Calculated properties

Ti$_{2}$InN (11$\bar{2}$0) surface (space group R3m), film thickness 6.1 Å by r²SCAN+SOC → electron work function 3.51 eV